Calculated properties

* AgAlCuPt in F-43m, no. 216: r2SCAN-L average DOS within approximately ±0.2 eV of the Fermi level 0.327 states/eV per atom, average Fermi velocity 10.57 10⁵ m/s
* Ga4V5 in I4/mmm, no. 139, +2.25% isotropic strain within the (001) plane: GGA-PBEsol average DOS within approximately ±0.2 eV of the Fermi level 0.548 states/eV per atom, E_strain 7.511 meV atom⁻¹, mean in-plane stress σ_∥ (positive = tensile) 3.928 GPa
* face-centered cubic nickel, ε_[111] = +1.5%, uniaxial: OFR2 average DOS within approximately ±0.2 eV of the Fermi level 1.485 states/eV per atom, average Fermi velocity 3.020 10⁵ m/s, near-E_F spin polarization -78.27 %, largest atomic spin magnetic moment 0.680 Bohr magnetons, E_strain 2.656 meV atom⁻¹, uniaxial stress (tension positive) 5.233 GPa; vs experiment: unstrained Ni (fcc, Fm-3m): ordered moment 0.6 μB (for Ni, 0 K, neutron diffraction)
* Cu2Al5 in I4/mmm, -1.5% biaxial strain in the (100) plane: WC average DOS within approximately ±0.2 eV of the Fermi level 0.359 states/eV per atom
* Zn2PbTe4 in I-42m: PBEsol+D3(BJ) average DOS within approximately ±0.2 eV of the Fermi level 0.261 states/eV per atom
* PdTa4 in I4/m, no. 87, under an applied pressure of 5 GPa: r²SCAN average DOS within approximately ±0.2 eV of the Fermi level 0.829 states/eV per atom
* CoCrGaRu in F-43m, no. 216: r2SCAN+rVV10 average DOS within approximately ±0.2 eV of the Fermi level 0.263 states/eV per atom, average Fermi velocity 2.358 10⁵ m/s, near-E_F spin polarization 46.39 %, largest atomic spin magnetic moment 1.905 Bohr magnetons
* BiO6Ru2Sc in C2/m, no. 12: mBEEF average DOS within approximately ±0.2 eV of the Fermi level 0.548 states/eV per atom
* Cu2HgPbSe2Te2 in C2, no. 5: rMS-RPBEl average DOS within approximately ±0.2 eV of the Fermi level 0.258 states/eV per atom
* AuZrP2 in P4/nmm: r²SCAN average DOS within approximately ±0.2 eV of the Fermi level 0.358 states/eV per atom
* Mg2P2Pd5 in P4/mmm, no. 123: r²SCAN average DOS within approximately ±0.2 eV of the Fermi level 0.212 states/eV per atom
* Ru4CuAl5 in P4/mmm, -3% uniaxial strain along [100]: r²SCAN average DOS within approximately ±0.2 eV of the Fermi level 0.550 states/eV per atom, E_strain 8.772 meV atom⁻¹, uniaxial stress (tension positive) -7.327 GPa
* S4SeTeTi3 in P3m1, no. 156: rev-vdW-DF2 average DOS within approximately ±0.2 eV of the Fermi level 0.347 states/eV per atom
* HfSi2Zr in P4/mmm, no. 123, ε_[100] = +1%, uniaxial: GGA-PBEsol average DOS within approximately ±0.2 eV of the Fermi level 0.245 states/eV per atom, average Fermi velocity 3.839 10⁵ m/s, E_strain 0.600 meV atom⁻¹, uniaxial stress (tension positive) 0.872 GPa
* BiIn2Ni3 in P6/mmm, no. 191, +1.5% isotropic strain within the (0001) plane: OFR2 average DOS within approximately ±0.2 eV of the Fermi level 0.727 states/eV per atom, E_strain 5.381 meV atom⁻¹, mean in-plane stress σ_∥ (positive = tensile) 3.130 GPa
* Mn2Al3Ga3 in C222, +2.4% biaxial strain in the (001) plane, other dimensions held: HSE06 average DOS within approximately ±0.2 eV of the Fermi level 0.356 states/eV per atom, near-E_F spin polarization -13.31 %, largest atomic spin magnetic moment 4.195 Bohr magnetons
* In2GaAs3 in Immm: r2SCAN+D4 average DOS within approximately ±0.2 eV of the Fermi level 0.544 states/eV per atom
* niobium(IV) sulfide in R-3m, no. 166, +1.2% isotropic strain within the (0001) plane: rVV10 average DOS within approximately ±0.2 eV of the Fermi level 0.703 states/eV per atom, average Fermi velocity 3.885 10⁵ m/s, E_strain 3.076 meV atom⁻¹, mean in-plane stress σ_∥ (positive = tensile) 1.933 GPa
* Lu3O in P63/mcm, +1.6% biaxial strain in the (10-10) plane: optB86b-vdW average DOS within approximately ±0.2 eV of the Fermi level 0.932 states/eV per atom
* Ni7W in Fm-3m, no. 225: GGA-PBEsol average DOS within approximately ±0.2 eV of the Fermi level 1.138 states/eV per atom
* CoPtRu2Si5 in P3m1, no. 156, lattice parameters set to CoPtNi2Si5 values: OFR2 average DOS within approximately ±0.2 eV of the Fermi level 0.549 states/eV per atom
* CNNbZr in Pmma, no. 51, +1% isotropic strain within the (001) plane: AM05 average DOS within approximately ±0.2 eV of the Fermi level 0.260 states/eV per atom
* Ga2IrNi3Re2 in P-4m2, no. 115, lattice parameters set to Mn2IrNi3Ga2 values: HSE06 average DOS within approximately ±0.2 eV of the Fermi level 0.564 states/eV per atom
* CuRuSc2 in Fm-3m, no. 225: r²SCAN average DOS within approximately ±0.2 eV of the Fermi level 0.530 states/eV per atom, average Fermi velocity 5.716 10⁵ m/s, Voigt–Reuss–Hill shear modulus 49.27 GPa, E_Hill 130.6 GPa, elastic stiffness constant C11 177.6 GPa, elastic stiffness constant C12 98.06 GPa
* Ga2LaMgNi2 in P-3m1, no. 164: GGA-PBEsol average DOS within approximately ±0.2 eV of the Fermi level 0.624 states/eV per atom
* MnMoPtNi in Pmmm, on the lattice of VMoPtNi: MS-PBEl (remark: doubtful) average DOS within approximately ±0.2 eV of the Fermi level 0.707 states/eV per atom, average Fermi velocity 2.640 10⁵ m/s, near-E_F spin polarization -24.85 %, largest atomic spin magnetic moment 2.834 Bohr magnetons
* Mo3Pd5 in Pmm2, no. 25: r2SCAN-L average DOS within approximately ±0.2 eV of the Fermi level 0.775 states/eV per atom
* CrHf2Mn3 in R-3m, no. 166, -1.2% isotropic strain within the (10-10) plane: GGA-PBEsol average DOS within approximately ±0.2 eV of the Fermi level 0.954 states/eV per atom, near-E_F spin polarization 31.40 %, largest atomic spin magnetic moment 0.979 Bohr magnetons, mean in-plane stress σ_∥ (positive = tensile) -3.955 GPa
* HfMoNb in P4/nmm, no. 129: sX-LDA average DOS within approximately ±0.2 eV of the Fermi level 1.022 states/eV per atom
* Pt2Si4Ti3 in P3m1, no. 156: r2SCAN+rVV10 average DOS within approximately ±0.2 eV of the Fermi level 0.813 states/eV per atom
* NbPtTaTe6 in Cm, no. 8, +3% isotropic strain within the (001) plane: HSE12s average DOS within approximately ±0.2 eV of the Fermi level 0.186 states/eV per atom
* MoTi4 in I4/m, no. 87: HSE06 average DOS within approximately ±0.2 eV of the Fermi level 1.058 states/eV per atom